GGA-PBEsol predicts that randomly distributed substitutional Pd on Ti sites in TiSi2 (titanium disilicide) (space group #70) (concentration 36% on the titanium sublattice, 11.9 per 100 sites overall) has a typical Pd–Pd NN distance of 3.45 Å, a typical nearest-neighbor distance from Pd to Ti of 3.07 Å, a typical nearest-neighbor distance from Pd to Si of 2.48 Å, a typical Ti–Ti NN distance of 3.18 Å, a typical nearest-neighbor distance from Ti to Si of 2.53 Å and a typical Si–Si NN distance of 2.48 Å.